DFT results

r2SCAN+rVV10 gives PtSrH$_4$ (space group No. 71) a bulk modulus of 45 GPa.